First-principles data

Task: estimate the DFT (r2SCAN) result for Y2AuAlO5 [P31m].
Answer: enthalpy of formation -3.05 eV per atom

Task: estimate the hybrid DFT (HSE06) result for cubic In4SiTe3Se [Pa-3, No. 205].
Answer: calculated smallest direct gap 1.55 eV

Task: estimate the r²SCAN+rVV10 result for the (001) surface of Na3W10Si16 [I4/mmm].
Answer: surface energy per unit area 0.33 J/m2

Task: estimate the DFT (r2SCAN) result for trigonal Cs2Zr7Ta2C6Bi4 [P-3, No. 147].
Answer: average volume per atom 22.3 Å³/atom